Calculations on KSr2PuBr8 in #10 with r2SCAN+rVV10 yield an electron density of states mass of 12 m_e, an effective density of conduction states at 300 K of 1.1e+21 per cm³, a distance to the next conduction band of its spin of 0.03 eV, a distance to the conduction bottom of the other spin of 1.68 eV, a hole density of states mass of 19 m_e and an effective density of valence states at 300 K of 2e+21 per cm³.
With r2SCAN+rVV10, we obtain for C6H6BBrO2 in P-1 an electron density of states mass of 6.5 m_e, an effective density of conduction states at 300 K of 4.1e+20 per cm³, a distance to the next conduction band of 0.01 eV, a hole mass of 4.4 m_e, a hole density of states mass of 7.9 m_e and an effective density of valence states at 300 K of 5.6e+20 per cm³.